Calculated properties

According to r²SCAN+D3(BJ)-ATM, calcium at the barium position (CaBa) in InWBa2O6 (Fm-3m) (1/8 substitution) (remark: doubtful: the average over energy may be far from the value at the Fermi level itself, and can even change the other way) has a density of states N(E) averaged over approximately EF ± 0.4 eV of 0.575 states/eV per atom.
At the r²SCAN+SOC level, tantalum at the indium position (TaIn) in indium(II) telluride-II (1/16 substitution) shows a density of states N(E) averaged over approximately EF ± 0.4 eV of 0.418 states/eV per atom.
According to DFT (PBEsol), a neutral Y vacancy (4-fold site) in Y5Rh2Pt (Fmmm) (32-atom cell) has a density of states N(E) averaged over approximately EF ± 0.4 eV of 0.823 states/eV per atom.
According to GFN1-xTB (tight binding), rhenium at the titanium position (ReTi) in anti-CdI2-type dititanium monoxide (1/18 substitution) has a density of states N(E) averaged over approximately EF ± 0.4 eV of 2.531 states/eV per atom.
According to r²SCAN+SOC, Nb2Ta4C5 (C2/m) has a density of states N(E) averaged over approximately EF ± 0.4 eV of 0.336 states/eV per atom.
According to mBEEF, strontium disilicide (P-3m1) has a density of states N(E) averaged over approximately EF ± 0.4 eV of 0.148 states/eV per atom.
According to DFT (PBEsol), Sc4Pt2CuZn (C2/m) has a density of states N(E) averaged over approximately EF ± 0.4 eV of 0.652 states/eV per atom.
At the r²SCAN+D3(BJ)-ATM level, mercury at the gallium position (HgGa) (5-fold site) in Ga2Au2Sr (Cmme) (1/12 substitution) shows a density of states N(E) averaged over approximately EF ± 0.4 eV of 0.406 states/eV per atom.